Within r2SCAN meta-GGA, Ru-99 Moessbauer spectrometry of V$_3$MnRu$_4$ (Pmmm) is found to have a mean IS (vs. metallic Ru) of 0.02 mm/s.

Ru-99 Moessbauer spectrometry of V$_{12}$MoRu$_3$ (P4/mmm) was studied in r2SCAN meta-GGA, where its mean IS (vs. metallic Ru) equals 0.25 mm/s.

Ru-99 Moessbauer spectrometry of Nb$_3$Ru$_4$Ga (R$\bar{3}$m) was studied in r2SCAN meta-GGA, where its mean IS (vs. metallic Ru) equals -0.18 mm/s.

Within r2SCAN meta-GGA, Ru-99 Moessbauer spectrometry of Ti$_3$CrRu$_4$ (P4/mmm) is found to have a mean IS (vs. metallic Ru) of 0.01 mm/s.